Calculated properties

With SevenNet-0 (machine-learned potential), we obtain for a neutral Si vacancy (site 2 of 6) in SnSi3 in P1 (32-atom cell, Sn-rich) an energy of formation of 0.83 eV. Calculations on a Bi substitutional on Te in rock salt tin telluride in Fm-3m, cubic (1 in 16) with LDA (remark: doubtful) yield a substitution energy of 0.84 eV. Calculations on a Zr substitutional on Ta in W7Ta in P-4m2, tetragonal (1 in 4) with N12 (remark: doubtful: it includes the strain energy of another functional's geometry) yield a substitution energy of 0.67 eV. Calculations on CrW3V4 in P4/mmm, tetragonal with SevenNet-l3i5 (machine-learned potential) (remark: without LO-TO splitting) yield a top zone-centre optical mode of 236 1/cm. Calculations on Ga2Mg6N (111) in Fm-3m, cubic (19.8 Å film) with LDA yield a D(E) averaged from about 0.2 eV below to about 0.2 eV above E_F of 0.405 states/eV per atom. With r²SCAN, we obtain for Pb2CdBeAs4 in C2, monoclinic a lattice constant a of 8.381 Å, a unit-cell parameter b of 12.08 Å, a c lattice constant of 5.928 Å, a density of 6.537 g cm⁻³, an average nearest-neighbor distance of 2.439 Å and a Pb–neighbour distance averaged over the 4 closest atoms of 2.731 Å. Calculations on MoW2Ta3 in P3m1, trigonal with PET-OMat-S (machine-learned potential) yield a bulk modulus B_0 of 232 GPa. With PET-OMat-S (machine-learned potential), we obtain for InHgPSe in R3m, rhombohedral (remark: without LO-TO splitting) a top zone-centre optical mode of 285 1/cm.